{"formula": "tetragonal Cu8Ga", "sg": "I4/mmm, tetragonal", "xc": "DFT-LDA", "remark": "doubtful: it includes the strain energy of another functional's geometry", "ΔHf [eV/atom]": -0.04}
{"formula": "Mo6RuAlC4", "sg": "P-6m2", "xc": "rev-vdW-DF2", "remark": "doubtful: it includes the strain energy of another functional's geometry", "ΔHf [eV/atom]": -0.03}